At the a thermal average over PBEsol's bands (fitted to HSE06's) level, Sc4C3 (space group No. 220) (carriers: electrons) shows an electron conductivity effective mass (HSE06) of 0.394 m₀. According to a thermal average over PBEsol's bands (fitted to HSE06's, with spin-orbit coupling), ScTeI (space group Pmmn) (carriers: electrons) has an electron conductivity effective mass (HSE06) of 0.828 m₀.